DFT results

Cu2Co3O5 (space group P3m1) / r²SCAN / volume 10.1 Å³/atom